Formula	Symmetry	System	Method	E_vac − E_VBM [eV]	expt.
fluorite-type strontium difluoride(111) surface	-	film 6.8 angstroms in thickness	PBEsol	7.68	SrF2 (Fm-3m): ionisation energy 10.96 eV (printed as work function, counted from valence band top)
tetragonal ordered Sc0.5Al0.5N(110) surface	P4/mmm, #123	film 6.4 angstroms in thickness	LDA	3.83	-
trigonal Cd3SSeTe(11-20) surface	P3m1, #156	film 8.8 angstroms in thickness	PBE	5.60	-
In2TeSe	Pmn21	sheet, 2 layers	PBEsol+D3(BJ)	5.33	-
thortveitite-type cadmium diarsenate(110) surface	C2/m, #12	film 10.9 angstroms in thickness	r2SCAN+rVV10	7.62	-
orthorhombic cadmium mercury zinc telluride (CdHgZnTe3)	Imm2, #44	(100) facet, film 6.7 angstroms in thickness	HSE06@PBE	5.46	-
rhombohedral ordered AlP0.5As0.5(11-20) surface	R3m, #160	film 7.9 angstroms in thickness	RPBE	5.49	-
beta-Ga2O3	C2/m	(001) surface, 16.9 Å film	r2SCAN	7.06	-